Computed values

DD-PBE0 on HSE06 geometries gives Si on Hf's site in HfO2 (Pca21) (charge +1, spin 1/2, about C1 symmetry, nucleus: Hf with 7 O at 2.10 to 2.24 Å, 3.62 Å from the atom with the most spin) (remark: the electron may be partly the host's own) a spin density integrated over the atom's Voronoi cell of -0.001 electrons.

PBEsol on HSE06 geometries predicts that As on Si's site next to a vacancy of Si in diamond cubic Si (Fd-3m) (charge 0, spin 1/2, about Cs symmetry, nucleus: Si with 4 Si at 2.36 Å, 5.92 Å from the atom with the most spin, mean of 2 alike) has a spin density integrated over the atom's Voronoi cell of 0.016 electrons.

DD-PBE0 on HSE06 geometries gives a vacancy of Si next to interstitial H in α-quartz SiO2 (P3221) (charge 0, spin 1/2, about C1 symmetry, nucleus: Si with 4 O at 1.60 to 1.62 Å, 3.6 Å from the atom with the most spin) a spin density integrated over the atom's Voronoi cell of 0.000 electrons.

r2SCAN on HSE06 geometries gives the F-vacancy pair (FC–VC) in 4H-carborundum (4H polytype, charge +2, spin 1/2, on the quasi-cubic site of C and the quasi-cubic site of C, about C1 symmetry, nucleus: C with 4 Si at 1.87 to 2.04 Å, 3.4 Å from the atom with the most spin, mean of 2 alike) a spin density integrated over the atom's Voronoi cell of 0.046 electrons.

r2SCAN on HSE06 geometries gives a substitutional Fe impurity at the Ga site (FeGa) in monoclinic indium gallium zinc oxide (P2/m) (Ga and Zn ordered in rows, charge +1, spin 2, about Cs symmetry, nucleus: O with 1 Fe at 1.83 Å and 2 Zn at 2.00 Å, 1.83 Å from the atom with the most spin) a spin density integrated over the atom's Voronoi cell of 0.188 electrons.

DD-PBE0 on HSE06 geometries predicts that a substitutional Pt impurity at the Si site (PtSi) in β-trisilicon tetranitride (P6_3/m) (charge +1, spin 1/2, about Cs symmetry, nucleus: Si with 4 N at 1.72 to 1.73 Å, 3.15 Å from the atom with the most spin, mean of 2 alike) has a spin density integrated over the atom's Voronoi cell of 0.007 electrons.